Compound & Symmetry & Case & Functional & Remark & Result \\
\hline
Pd & Fm-3m & Ar migration by the interstitial mechanism, at rest Ar takes a site of Pd and pushes that atom out, under 1 bar of Ar, as if the solution stayed dilute and no compound formed & RPBE + harmonic transition-state theory on rescaled r²SCAN geometries and vibrations & not checked against measurements; run without spin, though r2SCAN would give the crystal moments; the small cell strains the interstitial, raising its energy; the small cell strains the saddle, raising its energy; a lower path may have been missed; reaching this path from the most stable site may cost more & log10 of the permeability in atoms/(m s) (100 °C) -100.0; log10 of the permeability in atoms/(m s) (400 °C) -48.3; log10 of the permeability in atoms/(m s) (800 °C) -24.3 \\
Mo2C & Pbcn & O migration by the interstitial mechanism, in the fastest direction, along [001], under 1 bar of O2, as if the solution stayed dilute and no compound formed & PBEsol + harmonic transition-state theory on rescaled r²SCAN geometries and vibrations & not checked against measurements; the lowest interstitial has a host atom off its site, which may take a high barrier to reach; in the undisturbed crystal it would dissolve less, bind to vacancies more strongly and perhaps move faster; reaching this path from the most stable site may cost more; beyond the dilute limit, so only a formal value & log10 of the permeability in atoms/(m s) (100 °C) 10.3 \\
Fe & Im-3m, cubic & boron interstitial migration, ferromagnetic state, at 1 bar B2H6 and 1 bar H2, dilute-solution approximation, ignoring compound formation & RPBE + harmonic transition-state theory & this method missed its lab check on diffusivities; beyond the dilute limit, so only a formal value & log10 of the permeability in atoms/(m s) (400 °C) 17.6; log10 of the permeability in atoms/(m s) (800 °C) 21.5 \\
Ni & Fm-3m & I migration by the interstitial mechanism, ferromagnetic, at rest I takes a site of Ni and pushes that atom out, under 1 bar each of HI and H2, as if the solution stayed dilute and no compound formed & PBEsol + harmonic transition-state theory on rescaled RPBE geometries and vibrations & not checked against measurements; the lowest interstitial has a host atom off its site, which may take a high barrier to reach; in the undisturbed crystal it would dissolve less, bind to vacancies more strongly and perhaps move faster; the small cell strains the interstitial, raising its energy; the small cell strains the saddle, raising its energy & log10 of the permeability in atoms/(m s) (100 °C) -85.6; log10 of the permeability in atoms/(m s) (400 °C) -39.7; log10 of the permeability in atoms/(m s) (800 °C) -18.3 \\
NiSi2 & Fm-3m, cubic & oxygen interstitial migration, H2O and H2 partial pressures of 1 bar each, dilute-solution approximation, compound formation neglected & PBEsol + harmonic transition-state theory on rescaled r²SCAN geometries and vibrations & not checked against measurements & log10 of the permeability in atoms/(m s) (100 °C) -9.0; log10 of the permeability in atoms/(m s) (400 °C) 4.3; log10 of the permeability in atoms/(m s) (800 °C) 10.6 \\
Ni3Al & Pm-3m & He migration by the interstitial mechanism, under 1 bar of He, as if the solution stayed dilute and no compound formed & RPBE + harmonic transition-state theory on rescaled r²SCAN geometries and vibrations & not checked against measurements; run without spin, though r2SCAN would give the crystal moments & log10 of the permeability in atoms/(m s) (100 °C) -48.9; log10 of the permeability in atoms/(m s) (400 °C) -19.4; log10 of the permeability in atoms/(m s) (800 °C) -5.7 \\
ZrN & Fm-3m, cubic & argon interstitial migration, Ar replacing N at rest, the N atom kicked out, gas reference Ar at 1 bar, dilute, no compounds formed & PBEsol + harmonic transition-state theory on rescaled r²SCAN geometries and vibrations & not checked against measurements; the small cell strains the interstitial, raising its energy; the small cell strains the saddle, raising its energy; one saddle of the network is mostly a move of host atoms, with an assumed prefactor & log10 of the permeability in atoms/(m s) (100 °C) -171.1; log10 of the permeability in atoms/(m s) (400 °C) -88.0; log10 of the permeability in atoms/(m s) (800 °C) -49.5 \\
TaN & P-6m2, hexagonal & chlorine interstitial migration, parallel to [001], the direction of highest diffusivity, in 1 bar HCl + 1 bar H2, treated as a dilute solid solution with no compound phases, at equilibrium Cl replaces one N and pushes it off its site & RPBE + harmonic transition-state theory on rescaled r²SCAN geometries and vibrations & not checked against measurements; the small cell strains the interstitial, raising its energy; the small cell strains the saddle, raising its energy; a lower path may have been missed; reaching this path from the most stable site may cost more & log10 of the permeability in atoms/(m s) (100 °C) -167.6; log10 of the permeability in atoms/(m s) (400 °C) -85.4; log10 of the permeability in atoms/(m s) (800 °C) -47.1 \\
W2C & P-31m, trigonal & chlorine interstitial migration, (001) in-plane, fastest direction overall, Cl2 gas at 1 bar, extrapolated from infinite dilution assuming no compound forms & PBEsol + harmonic transition-state theory on rescaled r²SCAN geometries and vibrations & not checked against measurements; reaching this path from the most stable site may cost more & log10 of the permeability in atoms/(m s) (100 °C) -65.9; log10 of the permeability in atoms/(m s) (400 °C) -29.0; log10 of the permeability in atoms/(m s) (800 °C) -11.8 \\
NbN & P-6m2, hexagonal & carbon interstitial migration, ground state C_N with the N atom pushed out, fast direction lying in (001), p(CH4) = p(H2) = 1 bar, infinite dilution, compound formation suppressed & r²SCAN+rVV10 + harmonic transition-state theory on rescaled r²SCAN geometries and vibrations & not checked against measurements & log10 of the permeability in atoms/(m s) (100 °C) -82.3; log10 of the permeability in atoms/(m s) (400 °C) -33.1; log10 of the permeability in atoms/(m s) (800 °C) -10.0 \\
NbSi2 & P6222 & O migration by the interstitial mechanism, in the fastest direction, within the (001) plane, under 1 bar each of H2O and H2, as if the solution stayed dilute and no compound formed & r²SCAN+rVV10 + harmonic transition-state theory on rescaled r²SCAN geometries and vibrations & not checked against measurements; reaching this path from the most stable site may cost more & log10 of the permeability in atoms/(m s) (100 °C) -12.2; log10 of the permeability in atoms/(m s) (400 °C) 2.0; log10 of the permeability in atoms/(m s) (800 °C) 8.8 \\
Mo3Si & Pm-3n, cubic & argon interstitial migration, in a 1 bar argon atmosphere, treated as a dilute solid solution with no compound phases & r²SCAN+rVV10 + harmonic transition-state theory on rescaled r²SCAN geometries and vibrations & not checked against measurements; the small cell strains the interstitial, raising its energy & log10 of the permeability in atoms/(m s) (100 °C) -176.0; log10 of the permeability in atoms/(m s) (400 °C) -90.9; log10 of the permeability in atoms/(m s) (800 °C) -51.4 \\